We ran LAK on r2SCAN geometries on an O atom (neighbours Zn at 1.98 Å (which has 4 O), In at 2.11 Å (6 O), In at 2.14 Å (3 O), Zn at 2.22 Å (4 O); 3.5 Å from the defect) at an O vacancy holding one H (charge 0; as H on metal; the missing O was bonded to 1 In and 3 Zn; nearest metals In at 1.6 Å, Zn at 2.2 Å, Zn at 2.3 Å, Zn at 3.0 Å and In at 3.2 Å) in amorphous InGaZnO4 (remark: not checked against measurements; a learned potential made the glass; it may ionize in a larger cell; this form is never the stable one in HSE06) and found that its ¹⁷O isotropic hyperfine coupling constant is -66.0 MHz, its ¹⁷O hyperfine principal value (smallest in magnitude) is -59.0 MHz, its ¹⁷O hyperfine principal value (intermediate in magnitude) is -59.0 MHz and its ¹⁷O hyperfine coupling Azz (largest-magnitude principal value) is -80.0 MHz.